Computed values

formula  symmetry  system  theory  remark  lowest-lying phonon scattering resonance frequency, phase-shift derived, sharp or broad [THz]
3C-silicon carbide  -  Ru substituting for Si (Ru<sub>Si</sub>), neutral charge state  PBEsol (partly with r²SCAN force constants) + T-matrix  not checked against measurements; from a small supercell, whose images affect the defect strongly  4.1
hexagonal gallium nitride  -  Si substituting for Ga (Si<sub>Ga</sub>), in the q = +1 charge state  PBEsol (partly with r²SCAN force constants) + T-matrix  not checked against measurements; the defect's scattering is probably a little low; a charged defect's resonance can depend on the cell's size  7.2
magnesium oxide  Fm-3m  Ce substituting for Mg (Ce<sub>Mg</sub>), in the q = +2 charge state  PBEsol (partly with r²SCAN force constants) + T-matrix  not checked against measurements; the defect's scattering is probably a little low; a charged defect's resonance can depend on the cell's size  4.1
rutile tin dioxide  -  Mo substituting for Sn (Mo<sub>Sn</sub>), in the q = +2 charge state  r²SCAN + T-matrix  not checked against measurements; the defect's scattering is probably a little low; a charged defect's resonance can depend on the cell's size; the change in the bonds probably reaches beyond the atoms calculated  2.2
w-indium nitride  -  H interstitial defect (H<sub>i</sub>), in the q = +1 charge state  PBEsol (partly with r²SCAN force constants) + T-matrix  not checked against measurements; the defect's scattering is probably a little low; a charged defect's resonance can depend on the cell's size; from a small supercell, whose images affect the defect strongly; the host's gap nearly or wholly closes in this functional; rough, as an atom is too loosely held to be harmonic  2.3